Simulation summary

SevenNet-l3i5 (machine-learned potential) run on In3Se4 (space group R-3m), Lu substituting for In (6-fold site), 1 in 12 (remark: doubtful: it includes the strain energy of another functional's geometry) finished: substitution energy E_sub = -3.1 eV
vdW-DF3-opt2 run on Hf1 Ir3 Sc2 (space group P4/mmm), (110) facet, 6.6 Å film finished: work function φ = 4.5 eV
MS0 run on C1 Sc4 Sn2 (space group I4/mmm), (001) facet, 7.4 Å film finished: electron affinity χ = 3.4 eV
DFT-HSE06 run on Cd1 Se1 Te4 Zn4 (space group Imm2), (100) facet, 8.6 Å film finished: electron affinity χ = 3.3 eV
mBEEF run on Ba2CdH6 (space group I4/mmm), neutral H vacancy (2-fold site), 36-atom cell, from the pure elements (remark: doubtful: it includes the strain energy of another functional's geometry) finished: formation energy = 0.6 eV
r2SCAN+D3(BJ) run on Pt1 S6 V2 (space group C2/m), nanosheet, 1 layer finished: average nearest-neighbor distance ⟨dNN⟩ = 2.343 angstrom, vertical distance between the top and bottom atoms = 3.515 angstrom, lattice parameter a = 3.076 angstrom, cell length b = 17.72 angstrom
DFT-PBEsol run on NiAs-type TiSe, (112̄0) facet, 6.7 Å film finished: work function φ = 3.9 eV
DFT-HSE06 run on Fe1 Ga1 Hf1 Ru1 (space group F4̄3m), (110) facet, 4.3 Å film finished: DOS within ~0.2 eV of EF = 0.393 states/eV per atom, spin polarization near EF = -12.18 %, max. atomic spin moment ms = 3.118 Bohr magnetons
HSEsol run on BaSrGeAs2 (space group P21) finished: energy at which optical absorption first reaches 10 per micrometre = 1.572 eV, reflectivity R(λ = 589 nm) = 34.85 %, real part of the complex refractive index at 589 nm = 3.614, absorption index k at 589 nm = 0.949, real part of the complex refractive index at 193 nm = 1.534, absorption index k at 193 nm = 1.993
DFT-HSE06 run on Hf2 N4 Ti3 (space group P3̄m1), point defect Mn_Ti (3-fold site), 1 in 12 finished: substitution energy E_sub = 1.8 eV
PBEsol+U+SOC run on Ba2 Mn1 O6 U1 (space group Fm3̄m) (remark: doubtful: the moment doesn't fit the electron count, so bands are partly filled on this k-mesh) finished: max. atomic spin moment ms = 3.685 Bohr magnetons, magnitude of the largest atomic orbital magnetic moment = 0.891 Bohr magnetons
rVV10 run on 1T-VS2 (space group P-3m1), Sn substituting for S, 1 in 18 finished: DOS within ~0.4 eV of EF = 0.614 states/eV per atom, spin polarization near EF = 3.64 %, M_tot per cell = 3.958 Bohr magnetons, max. atomic spin moment ms = 0.957 Bohr magnetons